formula, space group, method, result
Na2LiCuO2, "P42/mnm, tetragonal", r2SCAN meta-GGA, Li quadrupolar coupling constant CQ (absolute value) 0.647 MHz; highest NQR transition frequency for Li 0.324 MHz; zz component of the Cu electric-field-gradient tensor in its principal axis system -10.3 ×10²¹ V/m²; asymmetry parameter η of the Cu EFG tensor 0.10; Cu quadrupolar coupling constant CQ (absolute value) 54.9 MHz; highest NQR transition frequency for Cu 27.5 MHz
KZn2TlSb2, "P-3m1, trigonal", r²SCAN+rVV10, Sb quadrupolar coupling constant CQ (absolute value) 51.2 MHz; highest NQR transition frequency for Sb 15.3 MHz
SrMgRhZn2, "P4/mmm, tetragonal", r2SCAN meta-GGA, Zn quadrupolar coupling constant CQ (absolute value) 35.1 MHz; highest NQR transition frequency for Zn 10.5 MHz
RbKNaH3, "P21/m, monoclinic", r2SCAN meta-GGA, K quadrupolar coupling constant CQ (absolute value) 1.42 MHz; highest NQR transition frequency for K 0.710 MHz; zz component of the Na electric-field-gradient tensor in its principal axis system -0.25 ×10²¹ V/m²; asymmetry parameter η of the Na EFG tensor 0.37; Na quadrupolar coupling constant CQ (absolute value) 0.629 MHz; highest NQR transition frequency for Na 0.322 MHz